{"compound": "CaSO4", "space_group": "I41/amd", "method": "r2SCAN", "mean electron mass [m_e]": 0.58}
{"compound": "(C6H8N4)I2", "space_group": "C2/m", "method": "r2SCAN+rVV10", "mean electron mass [m_e]": 2.40}
{"compound": "Cs2TcBr4Cl2", "space_group": "C2/m, #12", "method": "r2SCAN+rVV10", "mean electron mass [m_e]": 16.00}
{"compound": "CsNaHfS3", "space_group": "Cmcm, #63", "method": "r2SCAN+rVV10", "mean electron mass [m_e]": 0.61}